Formula & Symmetry & Functional & Result \\
\hline
monoclinic GaZn$_{2}$AlNi$_{3}$ & C2/m & r2SCAN & mean distance from Zn to its 6 nearest neighbours 2.456 Å; mean distance from Al to its 6 nearest neighbours 2.453 Å \\
monoclinic ZnAs$_{4}$ & P2$_{1}$/c & r2SCAN & mean distance from Zn to its 6 nearest neighbours 2.716 Å \\